DFT results

* β-Si₃N₄(0001) (6.0 NH₂/nm², 6.0 NH/nm²), C atom (in C2H9N2Si; bonded to 3 H and N; one of 2 alike) of the adsorbed product of the step N-SiH(NMe2)2* + NH3 → N-SiH(NH2)(NMe2)* + HNMe2 (earlier: SiH(NMe2)3 binds at N-H and loses NMe2 as HNMe2), coverage 0.67 per nm²: r2SCAN on r2SCAN+rVV10 geometries (remark: the product may have lower forms) Bader charge of C (ground state) 0.41 e, Bader charge of C (with the core hole, counting its charge) -0.75 e, adsorbate's gain of Bader electrons with the core hole (which overstates the charge transfer) 0.08
* OH-terminated m-ZrO₂(1̄11) (4.5 bridging OH nm⁻²), C atom (in C7H12NOZr; bonded to 3 H and N; one of 2 alike) of the adsorbed product of the step O-Zr(C5H5)(NMe2)2* + H2O → O-Zr(C5H5)(NMe2)(OH)* + HNMe2 (earlier: ZrCp(NMe2)3 binds at O-H and loses NMe2 as HNMe2), coverage 0.75 per nm²: r2SCAN on r2SCAN+rVV10 geometries (remark: the product may have lower forms) Bader charge of C (ground state) 0.25 e, Bader charge of C (with the core hole, counting its charge) -0.81 e, adsorbate's gain of Bader electrons with the core hole (which overstates the charge transfer) 0.17
* adsorbate-free Ru (0001) facet, C atom (in C5O5W; bonded to O and W, and to 3 Ru of the surface) of reacted W(CO)6 (split into C5O5W (on Ru) and CO (on Ru)), coverage 0.99 per nm²: r2SCAN on r2SCAN+rVV10 geometries (remark: other products may be lower) Bader charge of C (ground state) 0.38 e, Bader charge of C (with the core hole, counting its charge) -0.31 e, adsorbate's gain of Bader electrons with the core hole (which overstates the charge transfer) 1.12
* gaseous tris(cyclopentadienyl)lanthanum (LaCp3), C atom (bonded to H, 2 C and La; one of 15 alike), isolated molecule: r2SCAN on r2SCAN+rVV10 geometries Bader charge of C (ground state) -0.10 e, Bader charge of C (with the core hole, counting its charge) -1.27 e, range of the initial-state C 1s shifts over the like atoms (highest less lowest) 0.07 eV
* hydroxylated alpha-phase Al₂O₃ (0001) with 15.3 × 10¹⁴ bridging OH groups per cm², C atom (in C10H14IrO4; bonded to H and 2 C; C-C 1.40 Å) of the adsorbed product of the step O-H* + Ir(acac)3 → O-Ir(acac)2* + Hacac, coverage 0.73 per nm²: r2SCAN on r2SCAN+rVV10 geometries (remark: the product may have lower forms) Bader charge of C (ground state) 0.10 e, Bader charge of C (with the core hole, counting its charge) -1.27 e, adsorbate's gain of Bader electrons with the core hole (which overstates the charge transfer) 0.20
* hydroxylated α-cristobalite SiO₂(101) (single silanols, 4.9 OH/nm²), C atom (bonded to 3 H and Al; one of 2 alike) of intact adsorbed AlMe2F, coverage 0.61 per nm²: r2SCAN on r2SCAN+rVV10 geometries Bader charge of C (ground state) -0.77 e, Bader charge of C (with the core hole, counting its charge) -1.36 e, adsorbate's gain of Bader electrons with the core hole (which overstates the charge transfer) 0.06
* bare Cu(111), C atom (bonded to H, C and N; 3.0 Å above the adsorbate-free surface's top heavy atom) of intact adsorbed imidazole, coverage 1.14 per nm²: r2SCAN on r2SCAN+rVV10 geometries Bader charge of C (ground state) 0.46 e
* Ni₂Al₃ (space group P3̄m1), C interstitial (Cᵢ), most stable site, C next to 1 Ni and 4 Al: r²SCAN Bader charge of C -2.35 e, Bader volume of C 15.9 Å³
* bare TiSi₂ (001) substrate (C54 phase), C atom (bonded to O and 2 C, and to Si of the surface) of intact adsorbed acetone, coverage 0.64 per nm²: r2SCAN on r2SCAN+rVV10 geometries (remark: the thin slab distorts; the surface is metastable, as it has a lower form) Bader charge of C (ground state) -0.10 e, Bader charge of C (with the core hole, counting its charge) -0.78 e, adsorbate's gain of Bader electrons with the core hole (which overstates the charge transfer) 0.49
* bare TiN(100), C atom (bonded to 3 H and C) of intact adsorbed HexSH, coverage 0.86 per nm²: r2SCAN on r2SCAN+rVV10 geometries Bader charge of C (ground state) -0.03 e
* p(2×2) asymmetric-dimer reconstruction of clean Ge(100), C atom (in C2H6Ga; bonded to 3 H and Ga; one of 2 alike) of reacted GaMe3 (split into C2H6Ga (on Ge) and CH3 (on Ge)), coverage 0.78 per nm²: r2SCAN on r2SCAN+rVV10 geometries (remark: other products may be lower) Bader charge of C (ground state) -0.46 e, Bader charge of C (with the core hole, counting its charge) -1.23 e, adsorbate's gain of Bader electrons with the core hole (which overstates the charge transfer) 0.35, range of the initial-state C 1s shifts over the like atoms (highest less lowest) 0.05 eV
* GaN(101̄0) (clean surface), C atom (in C2H3O2; bonded to 2 O and C) of reacted acetic acid (split into C2H3O2 (on Ga) and H (on N)), coverage 1.01 per nm²: r2SCAN on r2SCAN+rVV10 geometries (remark: other products may be lower; less sure, as electrons probably drifted into a level that the hole pulls down) Bader charge of C (with the core hole, counting its charge) 0.44 e, adsorbate's gain of Bader electrons with the core hole (which overstates the charge transfer) 0.50
* bare Ir(111), C atom (bonded to H and 2 C, and to Ir of the surface; one of 5 alike) of intact adsorbed aniline, coverage 0.98 per nm²: r2SCAN on r2SCAN+rVV10 geometries Bader charge of C (ground state) -0.12 e, Bader charge of C (with the core hole, counting its charge) -1.16 e, adsorbate's gain of Bader electrons with the core hole (which overstates the charge transfer) 0.87, range of the initial-state C 1s shifts over the like atoms (highest less lowest) 0.35 eV
* amorphous HfO₂ surface with OH at an areal density of 6.7 nm⁻², C atom (bonded to 3 H and C) of intact adsorbed EtSH, coverage 0.84 per nm²: r2SCAN on r2SCAN+rVV10 geometries (remark: one small patch, and a learned potential made the glass) Bader charge of C (ground state) -0.09 e, Bader charge of C (with the core hole, counting its charge) -1.12 e, adsorbate's gain of Bader electrons with the core hole (which overstates the charge transfer) 0.10
* bare Mo(110), C atom (in C10H9ClHf; bonded to H, 2 C and Hf, and to Mo of the surface; one of 2 alike) of reacted HfCp2Cl2 (split into C10H9ClHf (on Mo), H (on Mo) and Cl (on Mo)), coverage 0.89 per nm²: r2SCAN on r2SCAN+rVV10 geometries (remark: other products may be lower) Bader charge of C (ground state) -0.32 e, Bader charge of C (with the core hole, counting its charge) -1.30 e, adsorbate's gain of Bader electrons with the core hole (which overstates the charge transfer) 0.81, range of the initial-state C 1s shifts over the like atoms (highest less lowest) 0.29 eV
* bare W(110), C atom (in C3H7Si; bonded to 3 H and C) of reacted Si(nPr)Cl3 (split into C3H7Si (on W) and 3 × Cl (on W)), coverage 0.88 per nm²: r2SCAN on r2SCAN+rVV10 geometries (remark: other products may be lower; a charge-transfer final state, so the main line may lie higher) Bader charge of C (with the core hole, counting its charge) -1.11 e, adsorbate's gain of Bader electrons with the core hole (which overstates the charge transfer) 0.62
* BN (space group F4̄3m), complex of the H interstitial and a C-for-N substitution (Hᵢ–C_{N}), charge 0, atom: C with 1 H at 1.07 Å and 4 B at 1.56 to 1.69 Å, part of the defect: r²SCAN Bader charge of C (ground state) -1.89 e
* amorphous HfO₂ capacitor with Ti₃AlC(001) electrodes, C atom (bonded to 6 Ti at 2.07 to 2.12 Å; 2.0 Å into the electrode from the electrode's outer plane) in a stack: r²SCAN (remark: one small model of the interface; the stack's own moments are left out) Bader charge of C (ground state) -2.32 e
* gaseous methoxo(methyl)bis(methylcyclopentadienyl)hafnium (Hf(MeCp)2Me(OMe)), C atom (bonded to 3 H and Hf), isolated molecule: r2SCAN on r2SCAN+rVV10 geometries Bader charge of C (ground state) -0.43 e, Bader charge of C (with the core hole, counting its charge) -1.20 e
* Ni₃Si (space group Pm3̄m), carbon trapped by the silicon vacancy, C next to 4 Ni: r²SCAN Bader charge of C -0.66 e, Bader volume of C 9.2 Å³
* p(2×2) asymmetric-dimer reconstruction of clean Si(100), C atom (bonded to 3 H and O) of intact adsorbed SiMe3(OMe), coverage 0.85 per nm²: r2SCAN on r2SCAN+rVV10 geometries (remark: at best metastable, as a reacted form is lower; less sure, as electrons probably drifted into a level that the hole pulls down) Bader charge of C (with the core hole, counting its charge) -0.67 e, adsorbate's gain of Bader electrons with the core hole (which overstates the charge transfer) 0.24
* 4H-SiC, complex of the F interstitial and the F interstitial (Fᵢ–Fᵢ), 4H polytype, charge 0: r²SCAN Bader charge of C (one atom 2.8 Å from the defect's centre) -2.68 e, Bader charge of C (mean over 2 atoms 3.0 Å from the defect's centre) -2.69 e, Bader charge of C (mean over 2 atoms 3.2 Å from the defect's centre) -2.71 e, Bader charge of C (one atom 3.5 Å from the defect's centre) -2.70 e, Bader charge of C (one atom 3.6 Å from the defect's centre) -2.70 e
* p(2×2) asymmetric-dimer phase of clean Si₀.₅Ge₀.₅(100), C atom (bonded to 3 H and C) of intact adsorbed acetic acid, coverage 0.82 per nm²: r2SCAN on r2SCAN+rVV10 geometries (remark: one random arrangement of the alloy) Bader charge of C (ground state) 0.01 e
* gaseous (diethylamino)trimethylsilane (SiMe3(NEt2)), C atom (bonded to 3 H and C; one of 2 alike), isolated molecule: r2SCAN on r2SCAN+rVV10 geometries Bader charge of C (ground state) 0.03 e, Bader charge of C (with the core hole, counting its charge) -1.06 e
* RuAl(110) (clean surface), C atom (bonded to 3 H and C) of intact adsorbed EtSH, coverage 1.00 per nm²: r2SCAN on r2SCAN+rVV10 geometries (remark: at best metastable, as a reacted form is lower; the hole is probably overscreened in this small cell) Bader charge of C (with the core hole, counting its charge) -1.09 e, adsorbate's gain of Bader electrons with the core hole (which overstates the charge transfer) 0.51
* bare CoSi2(111), ending in a Si-Co-Si trilayer, C atom (bonded to 2 O and C) of intact adsorbed EtCOOH, coverage 0.91 per nm²: r2SCAN on r2SCAN+rVV10 geometries (remark: at best metastable, as a reacted form is lower) Bader charge of C (ground state) 1.55 e, Bader charge of C (with the core hole, counting its charge) 0.33 e, adsorbate's gain of Bader electrons with the core hole (which overstates the charge transfer) 1.05